Calculations on the removal of one surface atom as RuO4(g) on clean Ru(10-10) surface after uptake of 17.4 O atoms/nm² (A = 0.92 nm² per surface cell) with r2SCAN+rVV10 (remark: not checked against measurements; a rebuilt layer, which a real surface needn't reach; an upper bound; r2SCAN+rVV10's magnetism here may be an artefact) yield a removal energy (at the easiest site found, with any ligands taken from the surface) of 6.14 eV.
With r2SCAN, we obtain for substitutional N at the O site in a-InGaZnO with In:Ga:Zn = 5:1:6 (O site, d(O–Zn) = 1.94, 1.97, 2.03 Å and d(O–In) = 2.10 Å in the defect-free cell) (remark: a learned potential made the glass; not checked against measurements, and a related check on crystals missed; the RPA puts such levels lower in energy; one site in one model; in a larger cell the conduction band may take its electrons) a transition level below conduction band (+1/-1) of 0.20 eV.
Calculations on (Ca, Si)-codoped w-AlN with Ca on 8.33% and Si on 8.33% of cation sites (σ = 0, Al40Ca4Si4N48 SQS (one configuration), homogeneous P reversal, wurtzite → h-BN-like → inverted wurtzite) with PBEsol (remark: not checked against measurements) yield a switching barrier of 206.5 meV per formula unit, an energy of the reversed state relative to the start, with the dopants left in place of 1.9 meV per formula unit and a spontaneous polarization (half the charge switched along c) of 131.7 μC/cm².
With r2SCAN+rVV10, we obtain for one Ar atom in amorphous SiO2 (OH/Si = 1/6, modeled as Si36O75H6) (most favorable site in one cell, center to nearest glass atom 3.29 Å before insertion, shortest contact after insertion 3.30 Å for Ar–O, no thermal motion) (remark: the glass is a bond-switching model) a harmonic wavenumber of the guest with the glass held still (highest mode) of 60 cm-1, a harmonic wavenumber of the guest with the glass held still (2nd highest mode) of 50 cm-1 and a harmonic wavenumber of the guest with the glass held still (3rd highest mode) of 20 cm-1.
With HSE06 ΔSCF on r2SCAN geometries, we obtain for an O atom (neighbours Ga at 1.95 Å (which has 4 O), Zn at 2.09 Å (4 O), In at 2.13 Å (5 O), In at 2.28 Å (6 O); 2.47 Å from the defect) at an O vacancy (charge +2; the missing O was bonded to 3 In; nearest metals In at 2.2 Å, In at 2.9 Å, In at 3.0 Å, Zn at 3.1 Å and Ga at 3.6 Å) in amorphous In-Ga-Zn oxide (In:Ga:Zn = 2:1:2) (remark: not checked against measurements; a learned potential made the glass; without the cell's charged background, about 0.2 eV higher per unit of positive charge) a core-level O 1s binding-energy shift (relative to its element's mean in the defect-free film) of 0.64 eV.
Calculations on an In atom (bonded to 6 O; 3.54 Å from the defect) at interstitial H (charge +1; as a hydroxyl; nearest metals In at 2.4 Å, In at 2.8 Å, In at 2.8 Å, In at 2.9 Å and Ga at 3.0 Å) in amorphous multicomponent oxide with In, Ga and Zn cations in a mole ratio of 4:1:1 with HSE06 on r2SCAN geometries (remark: such values missed their lab check, which had only other elements; a learned potential made the glass) yield a quadrupole coupling C_Q of ¹¹⁵In of 236 MHz.
With RPBE//rev-vdW-DF2, we obtain for the reaction CH3CH2OH* + F* → CH3CH2O* + HF* on Mo(110) precovered with 10.7 F per nm² (1.12 nm² cell) (remark: not checked against measurements; the layer rearranges into a higher form than its reference, and a lower one may exist; an adsorbed state may be short-lived; the layer has a lower arrangement that the search missed) a reaction energy (each species adsorbed separately) of 0.32 eV.
Calculations on an In atom (bonded to 6 O at 2.10 to 2.28 Å) in In2O3 (amorphous) (quenched sample no. 3, free of defects) with r2SCAN (remark: such values missed their lab check, which had only other elements; a learned potential made the glass) yield a quadrupole coupling C_Q of ¹¹⁵In of -140 MHz and a field-gradient asymmetry η of 0.86.
With B2GP-PLYP-D3(BJ)//ωB97X-D3(BJ), we obtain for electron-impact dissociative attachment of SbClBr gas forming SbBr and Cl⁻ (remark: not checked against measurements) a thermochemical threshold energy at 0 K of -0.37 eV.
With PBE0-D3(BJ)/SMD//B3LYP-D4, we obtain for the aqueous cleavage of the Ge-H bond of Ge(SiH3)(OH)2-H (a cluster model of SiGe) by OH⁻ (3 further explicit waters, etchant at 1 mol/L, associative path) (remark: this method missed its lab check) a Gibbs energy of the product complex relative to the separated reactants (25 °C) of -5.9 kJ/mol.
Calculations on the gas-phase reaction Si(nBu)Cl3 → SiHCl3 + C4H8 (C4H8: 1-butene) with transition-state theory on ωB97M-V//PBE0-D3(BJ) (remark: not checked against measurements) yield a log10 of the high-pressure rate constant in s⁻¹ (200 °C) of -21.8, a log10 of the high-pressure rate constant in s⁻¹ (300 °C) of -15.7 and a log10 of the high-pressure rate constant in s⁻¹ (400 °C) of -11.4.
Calculations on the recoil ejection of SiF from the surface of Cl-passivated Si(111) (one Cl per top-layer Si) after substitution of F for Cl at 7.8 nm⁻² (entire SiF fragment knocked perpendicularly away from the surface, initially held by 3 Si–Si bonds with its Si atom 1.61 Å lower than the highest atom, lateral cell area 1.15 nm², 0 K) with r2SCAN (remark: Bader's method divides the host's own bonds unreliably) yield a Bader charge of the kicked Si (before the kick) of 0.78 e and a mean Bader charge of the Si bonded to it (before the kick) of 0.06 e.